First-principles data

[HSE] CsNa2Cu3As2 in R-3m, #166: calculated min. direct gap = 1.11 eV, calculated electronic band gap Eg with SOC included = 1.05 eV
[r²SCAN+U] neptunium trioxide in I4/mcm, #140: energy above the convex hull = 0.0 meV/atom, crystal density = 6.57 g/cm³
[r²SCAN] TiFeZn4 in F-43m, #216: shortest Zn–Zn bond length = 2.45 Å, shortest Fe–Zn bond length = 2.88 Å, shortest Ti–Zn bond length = 2.88 Å
[r²SCAN] ordered ZrSb0.5P0.5 in P63/mmc, #194: 4d orbital population per Zr atom (occupied states) = 3.2, band center ε_4d − EF of occupied Zr states = -2.72 eV, 5s orbital population per Sb atom (occupied states) = 1.5, band center ε_5s − EF of occupied Sb states = -9.65 eV, 5p orbital population per Sb atom (occupied states) = 3.6, band center ε_5p − EF of occupied Sb states = -2.87 eV
[r²SCAN] La3AuO6 in P2/m, #10: effective hole mass along a direction tilted 3° from the c axis = 1.2 m0, mh* (∥ b) = 1.6 m0, effective hole mass along a direction tilted 3° from the normal to the b–c plane = 13 m0
[r²SCAN] La4In2C in I41/amd, #141: reflectance at 450 nm = 52 %, reflectance at 550 nm = 57 %, reflectance at 633 nm = 58 %, reflectance at 650 nm = 58 %
[r²SCAN] Ag8TiS6 in Pna21: elastic tensor component C11 = 59.3 GPa, elastic tensor component C12 = 46.1 GPa, elastic tensor component C13 = 46.6 GPa, elastic tensor component C22 = 59.0 GPa, elastic tensor component C23 = 49.0 GPa, elastic tensor component C33 = 61.8 GPa
[r²SCAN] RaNbO3 in Pm-3m: wavelength at the reflectance minimum = 540 nm, reflectance R(λ_dip) = 0.0 %
[r²SCAN] Zr2SbS in R3m: magnitude of the S quadrupole coupling constant = 2.33 MHz, max. NQR freq. (S) = 1.16 MHz
[r²SCAN] La2NiRuB2N2 in P-4m2, #115, 99Ru Mössbauer parameters: isomer shift (IS) at the Ru site relative to Ru metal = 0.01 mm/s, electric quadrupole interaction parameter eQV_zz for ruthenium = 1.12 mm/s, Vzz at the Ru nucleus = 14.4 ×10²¹ V/m², η of the EFG at Ru = 0.00
[r²SCAN] LaAgSi in Immm: interband imaginary permittivity ε″ at 0.5 eV = 43, interband imaginary permittivity ε″ at 0.75 eV = 30, interband imaginary permittivity ε″ at 1 eV = 24, interband imaginary permittivity ε″ at 1.25 eV = 25, interband imaginary permittivity ε″ at 1.5 eV = 21, interband imaginary permittivity ε″ at 2 eV = 15
[r²SCAN] La4PtGa in P21/m, #11: shortest La–Pt bond length = 2.90 Å, shortest La–Ga bond length = 3.12 Å
[r²SCAN+rVV10] Tl2Ac2PaS6 in C2/m, #12: ΔEf = -1.73 eV per atom
[r²SCAN] Sc4Mg5Ag2 in P2/m, #10 (remark: elastically unstable): elastic tensor component C11 = 94.5 GPa, elastic tensor component C12 = 20.0 GPa, elastic tensor component C13 = 42.2 GPa, elastic tensor component C22 = 62.0 GPa, elastic tensor component C23 = 44.9 GPa, elastic tensor component C33 = 101 GPa
[r²SCAN] V8Ru in I4/mmm: (ρλ)_max (worst transport axis) = 8.17 ×10⁻¹⁶ Ω m²
[r²SCAN] Y7In in Fm-3m, #225: interband imaginary permittivity ε″ at 3 eV = 8.2, interband imaginary permittivity ε″ at 5 eV = 5.5
[r²SCAN+rVV10] K8OI3Cl3 in R-3m, #166: ΔEf = -1.81 eV per atom
[r²SCAN] Ba3TiO5 in I4/mcm, #140: compression modulus = 75 GPa
[r²SCAN] CaScGe in P4/nmm, #129: Ca 3d projected DOS at the Fermi level (states/eV per Ca atom) = 0.081, Sc 3d projected DOS at the Fermi level (states/eV per Sc atom) = 0.26, Ge 4s projected DOS at the Fermi level (states/eV per Ge atom) = 0.00, Ge 4p projected DOS at the Fermi level (states/eV per Ge atom) = 0.036
[r²SCAN] SrPt2ZnAl in I-4m2 (remark: metallic, and in good metals electrons carry most of the heat): electronic contribution to the thermal conductivity at room temperature (Wiedemann–Franz law) = 65 W/m-K, Pugh's ductility index (B/G) = 3.55, longitudinal speed of sound = 3.78 km s⁻¹, shear sound velocity = 1.71 km s⁻¹, average sound velocity = 1.93 km s⁻¹, θD = 213 K, glass limit of κ_lat = 0.55 W/m-K
[r²SCAN] PuMnBe2H8 in P-31m, #162: average Bader charge of Pu = 1.80 e, average Bader charge of Mn = 0.18 e, average Bader charge of Be = 1.68 e, average Bader charge of H = -0.67 e
[r²SCAN] CaGd2O4 in Fd-3m, #227: compression modulus = 114 GPa
[r²SCAN] Hf4ZnC2Bi in P-6m2, #187: electronic DOS at the Fermi energy = 0.44 per eV per atom
[r²SCAN+U] Ca2TiTaO6 in C2/m: net magnetic moment μ = 0.00 μ_B/atom
[r²SCAN shifted to the HSE06 gap] Ba2LaNbO6 in Fm-3m: direct absorption edge (α = 10 μm⁻¹) = 5.54 eV, α at 589 nm (direct transitions only) = 0.00 per μm, ideal solar conversion efficiency of a 0.5 micron thick PV cell without phonon-assisted absorption = 0.0 %
[r²SCAN+rVV10] Ca2IrZn in R3m: bare plasma frequency ωpl = 4.09 eV, root-mean-square Fermi velocity = 5.14 ×10⁵ m/s, product of resistivity and mean free path = 16.4 ×10⁻¹⁶ Ω m², lowest free-carrier plasma energy = 3.90 eV, Drude plasma energy (maximum over directions) = 4.43 eV, resistivity scaling figure of merit ρλ for the best axis = 13.8 ×10⁻¹⁶ Ω m²
[r²SCAN+rVV10] La3RuBi in P63/mmc, #194: (ρλ)_max (worst transport axis) = 25.8 ×10⁻¹⁶ Ω m²
[r²SCAN] ScZrInGa in P4mm, #99: CIELAB lightness = 76, redness (a*) = 0.00, yellowness (b*) = 1, metric chroma C*ab = 1
[r²SCAN] SrCaSi2 in Pmc21: shortest Si–Si bond length = 2.45 Å, shortest Ca–Si bond length = 3.15 Å, shortest Sr–Si bond length = 3.18 Å
[r²SCAN+U] CoUO4 in Imma, #74: largest local spin moment inside an integration sphere = 2.57 μB, relative energy of the lowest-lying non-altermagnetic spin structure (lowest altermagnet taken as zero) = -3.9 meV per magnetic atom
[r²SCAN+rVV10] K2HgCdBr6 in R3, #146: ⟨V_Bader⟩(K) = 23.4 Å^3, ⟨V_Bader⟩(Hg) = 21.0 Å^3, ⟨V_Bader⟩(Cd) = 17.0 Å^3, ⟨V_Bader⟩(Br) = 38.5 Å^3
[r²SCAN] ScFeCoSi2 in I-4m2, #119: interband imaginary permittivity ε″ at 3 eV = 14, interband imaginary permittivity ε″ at 5 eV = 7.5